Calculated properties

At the PBE0-D3(BJ)//ωB97X-D3(BJ) level, the reaction of HfCl<sub>4</sub> with SiHCl<sub>3</sub> to form Hf(SiCl<sub>3</sub>)Cl<sub>3</sub> and HCl in the gas phase (remark: not checked against measurements; the saddle lies below the separated products) shows an enthalpy of the singlet transition state relative to the separated reactants at 298 K of 177.9 kJ/mol.
At the PW6B95-D3(BJ)//ωB97X-D3(BJ) level, the gas-phase reaction Hf(CH3O)3Cp + HOSiH2OSiH2OH → Hf(OSiH2OSiH2OH)(CH3O)2Cp + CH3OH (second reactant: a molecular model of a pair of neighbouring silanols; surface modeled: silica) (remark: not checked against measurements; the saddle lies below the separated products; a proton relay through the neighboring OH wasn't searched, and can be far lower) shows an enthalpy of the singlet transition state relative to the separated reactants at 298 K of -51.0 kJ/mol.
According to ωB97M(2)//PBE0-D3(BJ), the gas-phase reaction Ir(EtCp)(chd) + NH3 → Ir(NH2)(chd) + EtCpH (chd: 1,3-cyclohexadiene) (remark: not checked against measurements; the saddle lies below the separated products; the barrier from the reactants' complex may be much higher) has a one-step activation enthalpy at 298 K relative to the separated reactants of 176.8 kJ/mol.
According to ωB97M(2)//PBE0-D3(BJ), the gas-phase reaction SiBr4 + H2O → SiBr3(OH) + HBr (remark: not checked against measurements; the barrier from the reactants' complex may be much higher) has a one-step activation enthalpy at 298 K relative to the separated reactants of 83.8 kJ/mol.
At the CCSD(T)//PBE0-D3(BJ) level, the gas-phase reaction Si(NMe2)3(OiPr) → Si(NMe2)3(OH) + propene (remark: not checked against measurements) shows a single-step barrier height in enthalpy at 298 K of 264.4 kJ/mol.
At the CCSD(T)//ωB97X-D3(BJ) level, MoO<sub>2</sub>Cl<sub>2</sub> + CH<sub>3</sub>OH → MoO<sub>2</sub>(CH<sub>3</sub>O)Cl + HCl (gas-phase protonolysis) (remark: the same calculation in ωB97M-V missed its lab check on activation energies; its basis overbinds saddles with such heavy atoms, so the barrier is probably too low) shows an enthalpy of the singlet transition state relative to the separated reactants at 298 K of 25.3 kJ/mol.
At the PW6B95-D3(BJ)//ωB97X-D3(BJ) level, the gas-phase reaction HF + SiCl(OSiH3)3 → HCl + SiF(OSiH3)3 (second reactant: a molecular model of a chloride; surface modeled: silica) (remark: not checked against measurements) shows an enthalpy of the singlet transition state relative to the separated reactants at 298 K of 102.5 kJ/mol.
At the ωB97M-V//ωB97X-D3(BJ) level, the reaction of TiF<sub>4</sub> with SiH<sub>4</sub> to form Ti(SiH<sub>3</sub>)F<sub>3</sub> and HF in the gas phase (remark: not checked against measurements) shows an enthalpy of the singlet transition state relative to the separated reactants at 298 K of 210.2 kJ/mol.
According to CCSD(T)//PBE0-D3(BJ), the gas-phase reaction CH3C(CH2)OH → CH2CCH2 + H2O (remark: the same calculation in ωB97M-V missed its lab check on main-group barriers) has an activation enthalpy of an individual reaction step at 298 K of 335.7 kJ/mol.
At the CCSD(T)//PBE0-D3(BJ) level, the gas-phase reaction MgEt2 → MgHEt + C2H4 (remark: not checked against measurements) shows a single-step barrier height in enthalpy at 298 K of 138.1 kJ/mol.
At the CCSD(T)//PBE0-D3(BJ) level, the gas-phase reaction Zr(OEt)4 + H2S → Zr(OEt)3(SH) + EtOH (remark: not checked against measurements; the saddle lies below the separated products; the barrier from the reactants' complex may be much higher) shows a one-step activation enthalpy at 298 K relative to the separated reactants of 10.3 kJ/mol.
According to rev-vdW-DF2//ωB97M-V, the gas-phase reaction SiCl3OH → SiCl2O + HCl (remark: the same calculation in ωB97M-V missed its lab check on main-group barriers; the saddle lies below the separated products) has an activation enthalpy of an individual reaction step at 298 K of 219.6 kJ/mol.
According to ωB97M-V//PBE0-D3(BJ), the gas-phase reaction Ru(dmap)3 + H2O → Ru(OH)(dmap)2 + Hdmap (dmap: 1-dimethylamino-2-propoxo) (remark: not checked against measurements; the saddle lies below the separated products; the reactants first form a complex; the barrier from the reactants' complex may be much higher) has a one-step activation enthalpy at 298 K relative to the separated reactants of -16.2 kJ/mol, a ΔG‡ (298 K, 1 bar), one step, relative to separated reactants of 27 kJ/mol, a ΔG‡ (500 K, 1 bar), one step, relative to separated reactants of 59 kJ/mol and a ΔG‡ (700 K, 1 bar), one step, relative to separated reactants of 91 kJ/mol.
At the PBE0-D3(BJ)//ωB97X-D3(BJ) level, the gas-phase abstraction Pt(MeCp)(CH3)3 + CH3 → Pt(cyclo[C(CH2)CHCHCHCH])(CH3)3 + CH4 (remark: the same calculation in ωB97M-V missed its lab check on activation energies) shows a H(TS) − H(separated reactants) at 298 K on the doublet (S = 1/2) surface of 25.7 kJ/mol.
At the ωB97M-V//PBE0-D3(BJ) level, the gas-phase reaction Zr(MeCp)2Me(OMe) + HF → Zr(MeCp)MeF(OMe) + MeCpH (remark: not checked against measurements; the barrier from the reactants' complex may be much higher) shows a one-step activation enthalpy at 298 K relative to the separated reactants of 51.4 kJ/mol, a ΔG‡ (298 K, 1 bar), one step, relative to separated reactants of 93 kJ/mol, a ΔG‡ (500 K, 1 bar), one step, relative to separated reactants of 123 kJ/mol and a ΔG‡ (700 K, 1 bar), one step, relative to separated reactants of 154 kJ/mol.
According to PBE0-D3(BJ)//ωB97X-D3(BJ), the gas-phase silylation Cu(P(CH3)3)(acac) + SiH4 → Cu(P(CH3)3)(SiH3) + Hacac (Hacac: acetylacetone (enol), acac: acetylacetonate) (remark: not checked against measurements) has an enthalpy of the singlet transition state relative to the separated reactants at 298 K of 89.9 kJ/mol.
According to optB88-vdW//ωB97M-V, the gas-phase reaction cyclo[CH2CH2CH2CH2CH2CH2] → cyclo[CH2CH2CH2CH2CHCH] + H2 (remark: the same calculation in ωB97M-V missed its lab check on main-group barriers) has an activation enthalpy of an individual reaction step at 298 K of 460.3 kJ/mol.
According to ωB97M-V//PBE0-D3(BJ), the gas-phase reaction SnH3(NMe2) → SnH2 + HNMe2 (remark: not checked against measurements) has a single-step barrier height in enthalpy at 298 K of 189.0 kJ/mol, a one-step free-energy barrier, ΔG‡, at T = 298 K and p = 1 bar of 189 kJ/mol, a one-step free-energy barrier, ΔG‡, at T = 500 K and p = 1 bar of 189 kJ/mol and a one-step free-energy barrier, ΔG‡, at T = 700 K and p = 1 bar of 190 kJ/mol.
At the r²SCAN-D4//PBE0-D3(BJ) level, the gas-phase reaction Al(C2H5)I2 → AlHI2 + C2H4 (remark: the same calculation in ωB97M-V missed its lab check on main-group barriers; the saddle lies below the separated products) shows an activation enthalpy of an individual reaction step at 298 K of 131.6 kJ/mol.
At the ωB97M(2)//PBE0-D3(BJ) level, the gas-phase reaction Hf(iBu)(NMe2)3 → HfH(NMe2)3 + Me2C=CH2 (remark: not checked against measurements) shows a single-step barrier height in enthalpy at 298 K of 122.7 kJ/mol.
According to PBE0-D3(BJ)//ωB97X-D3(BJ), the gas-phase insertion Si(CH3)3(N(CH3)2) + SiCl2 → CH3N(CH3)Si(CH3)2SiCl2CH3 (remark: the same calculation in ωB97M-V missed its lab check on activation energies) has an enthalpy of the singlet transition state relative to the separated reactants at 298 K of 62.8 kJ/mol.
According to CCSD(T)//ωB97X-D3(BJ), Zn(CH<sub>3</sub>)<sub>2</sub> + HI → Zn(CH<sub>3</sub>)I + CH<sub>4</sub> (gas-phase protonolysis) (remark: the same calculation in ωB97M-V missed its lab check on activation energies; its basis overbinds saddles with such heavy atoms, so the barrier is probably too low) has an enthalpy of the singlet transition state relative to the separated reactants at 298 K of 28.0 kJ/mol.
At the r²SCAN+rVV10//ωB97M-V level, the gas-phase reaction Co(Me-amd)2 → CoH(Me-amd) + CH3NC(CH3)NCH2 (Me-amd: N,N'-dimethylacetamidinate) (remark: the same calculation in ωB97M-V missed its lab check on main-group barriers; the saddle lies below the separated products; a ground state's spin is unsure; a bond opens before this saddle, over an unknown barrier) shows an activation enthalpy of an individual reaction step at 298 K of 145.6 kJ/mol.
According to optB88-vdW//PBE0-D3(BJ), the gas-phase reaction Si(CH3)3(OC(CF3)(CHC(CF3)(O))) → Si(CH3)3(OH) + CF3CCC(CF3)O (remark: the same calculation in ωB97M-V missed its lab check on main-group barriers) has an activation enthalpy of an individual reaction step at 298 K of 290.6 kJ/mol.
At the PW6B95-D3(BJ)//ωB97X-D3(BJ) level, the ligand redistribution AlH(CH<sub>3</sub>)<sub>2</sub>(g) + SiH<sub>2</sub>Cl<sub>2</sub>(g) → Al(CH<sub>3</sub>)<sub>2</sub>Cl(g) + SiH<sub>3</sub>Cl(g) (remark: not checked against measurements) shows an enthalpy of the singlet transition state relative to the separated reactants at 298 K of -16.9 kJ/mol.
According to r²SCAN-D4//PBE0-D3(BJ), the gas-phase reaction Ta(NtBu)(NMe2)3 + NH3 → Ta(NtBu)(NH2)(NMe2)2 + HNMe2 (remark: not checked against measurements; the barrier from the reactants' complex may be much higher) has a one-step activation enthalpy at 298 K relative to the separated reactants of 23.3 kJ/mol.
According to r²SCAN-D4//ωB97X-D3(BJ), the gas-phase abstraction Ru(cymene)(tmm) + OH → Ru(cyclo[C(C(CH3)2)CHCHC(CH3)CHCH])(tmm) + H2O (cymene: p-cymene, tmm: trimethylenemethane) (remark: the same calculation in ωB97M-V missed its lab check on activation energies) has a H(TS) − H(separated reactants) at 298 K on the doublet (S = 1/2) surface of -66.3 kJ/mol.
According to PW6B95-D3(BJ)//ωB97X-D3(BJ), the ligand redistribution MoO<sub>2</sub>Br<sub>2</sub>(g) + Al(CH<sub>3</sub>)<sub>3</sub>(g) → MoO<sub>2</sub>(CH<sub>3</sub>)Br(g) + Al(CH<sub>3</sub>)<sub>2</sub>Br(g) (remark: not checked against measurements; the saddle lies below the separated products) has an enthalpy of the singlet transition state relative to the separated reactants at 298 K of -43.8 kJ/mol.
At the r²SCAN-D4//ωB97M-V level, the gas-phase reaction Al(acac)3 + NH3 → Al(NH2)(acac)2 + Hacac (acac: acetylacetonato) (remark: not checked against measurements; the saddle lies below the separated products; the barrier from the reactants' complex may be much higher) shows a one-step activation enthalpy at 298 K relative to the separated reactants of 131.0 kJ/mol.
According to CCSD(T)//PBE0-D3(BJ), the gas-phase reaction SEt2 → SHEt + C2H4 (remark: not checked against measurements) has a single-step barrier height in enthalpy at 298 K of 274.5 kJ/mol.
At the ωB97M-V//PBE0-D3(BJ) level, the gas-phase reaction SiHMe(OEt)2 → SiHMe(OH)(OEt) + C2H4 (remark: not checked against measurements) shows a single-step barrier height in enthalpy at 298 K of 262.3 kJ/mol, a one-step free-energy barrier, ΔG‡, at T = 298 K and p = 1 bar of 262 kJ/mol, a one-step free-energy barrier, ΔG‡, at T = 500 K and p = 1 bar of 262 kJ/mol and a one-step free-energy barrier, ΔG‡, at T = 700 K and p = 1 bar of 261 kJ/mol.
According to r²SCAN-D4//PBE0-D3(BJ), the gas-phase reaction Si(vinyl)4 → SiH(vinyl)3 + C2H2 (remark: not checked against measurements) has a single-step barrier height in enthalpy at 298 K of 363.3 kJ/mol.